Simulation summary

crystal  functional  remark  zero-point correction to the barrier to pass through the sheet from where it lands [eV]
single hydrogen atom on a perfect, unsupported monolayer of hexagonal BN  r2SCAN+rVV10  bonds of the sheet break open; the atom probably desorbs more easily than it passes  0.22
one B atom on free-standing pristine monolayer h-BN  r2SCAN+rVV10  bonds of the sheet break open; the atom probably desorbs more easily than it passes; changing places with one of the sheet's atoms may be far easier  0.05
one F atom on free-standing pristine monolayer 1H-WS2  r2SCAN+rVV10  the atom probably desorbs more easily than it passes  0.02
single Se atom on freestanding graphene with one C monovacancy  r2SCAN+rVV10  only between two bound sites, not for getting free  0.00